DFT results

formula	space group	system	measured	theory	remark	γ_surf [J/m^2]
PbSbO2Br	I4mm	(100) facet, 5.9 Å slab	-	DFT (PBE)	-	0.4
Li3PS4	I-42m	(100) facet, 11.2 Å slab	-	PET-OMat-S (machine-learned potential)	-	0.4
PtSeTe	P3m1	(11-20) facet, 3.9 Å slab	-	PET-MAD-S 1.6 (machine-learned potential)	-	0.6
rock salt ZrN	Fm-3m	(001) facet, 4.6 Å slab	-	DFT (PBE)	doubtful: it includes the strain energy of another functional's geometry	1.4
CuPt-ordered InGaSb2	R3m	(11-20) surface, 8.9 Å film	-	optB86b-vdW	doubtful: it includes the strain energy of another functional's geometry	0.5
MnFe2CoNi2	P2/m	(001) surface, 6.1 Å film	-	DFT (PBE)	-	1.9
GaAlPSb	R3m	(11-20) facet, 4.1 Å slab	-	DFT (PBEsol)	-	0.5
AlCu	C2/m	(100) surface, 4.3 Å film	-	EAM (force field)	-	1.2
Ni2In3	P-3m1	(0001) facet, 15.7 Å slab	-	MACE-MPA-0 (machine-learned potential)	-	0.9
SrMgScCd	P4mm	(110) facet, 5.2 Å slab	-	DFT (LDA)	-	0.8
Mg4ZnO5	Immm	(010) facet, 6.3 Å slab	-	MACE-MPA-0 (machine-learned potential)	-	0.8
InAlPSb	R3m	(11-20) facet, 4.2 Å slab	-	MACE-MPA-0 (machine-learned potential)	-	0.3
In3PAs2	P3m1	(11-20) facet, 8.6 Å slab	-	DFT (PBE)	-	0.5
TiSiC2	P3m1	(11-20) facet, 8.1 Å slab	-	PW91	doubtful: it includes the strain energy of another functional's geometry	1.9
MoP2	Cmc2_1	(010) facet, 22.3 Å slab	-	vdW-DF2	doubtful: it includes the strain energy of another functional's geometry	1.0
L12 Pd3Fe	Pm-3m	(111) surface, 6.6 Å film	-	MACE-MPA-0 (machine-learned potential)	-	1.4
monoclinic ZrO2	P21/c	(001) surface, 7.8 Å film	ZrO2 (monoclinic, P21/c): mean surface energy 1.9 J/m² (surface enthalpy, derived from experimental data)	SevenNet-l3i5+D3(BJ) (machine-learned potential)	-	1.5
rutile CrO2	P4_2/mnm	(100) facet, 4.4 Å slab	-	MACE-MPA-0 (machine-learned potential)	-	1.0
SrCaN	P2/m	(110) facet, 12.6 Å slab	-	PET-OMat-S (machine-learned potential)	-	0.4
Sc3In2N5	C2/m	(100) facet, 18.4 Å slab	-	DFT (PBEsol)	-	2.5
BaSrTiO4	I4mm	(100) surface, 3.9 Å film	-	SevenNet-l3i5 (machine-learned potential)	-	0.6
CdAs2O6	P-31m	(11-20) facet, 4.9 Å slab	-	DFT (PBEsol)	-	0.8
La2NiS4	I4/mmm	(100) facet, 9.4 Å slab	-	PW91	doubtful: it includes the strain energy of another functional's geometry	0.5
AgAl	R-3m	(11-20) facet, 10.2 Å slab	-	EAM (force field)	-	1.1
Co3Ru	P6_3/mmc	(0001) facet, 4.0 Å slab	-	DFT (PBEsol)	-	2.6
matlockite (PbFCl)	P4/nmm	(100) surface, 4.1 Å film	-	revPBE	doubtful: it includes the strain energy of another functional's geometry	0.0
Ni2GaAl	Fm-3m	(110) facet, 4.1 Å slab	-	DFT (r2SCAN)	-	1.6
Mn2NiO3	P-3m1	(10-10) surface, 8.0 Å film	-	MACE-MPA-0 (machine-learned potential)	-	1.8
TaNb3	Fm-3m	(110) facet, 4.6 Å slab	-	DFT (PBEsol)	-	2.4
NbSiC2	R3m	(11-20) surface, 6.4 Å film	-	PET-OMAD-S (machine-learned potential)	-	2.0
bcc Nb	-	(111) facet, 8.5 Å slab	Nb (Im-3m): mean surface energy 2.1 J/m² (high temperature, near melting point)	PET-MAD-S 1.6 (machine-learned potential)	-	2.6
tetragonal SnF2	-	(001) facet, 12.4 Å slab	-	DFT (PBEsol)	-	0.1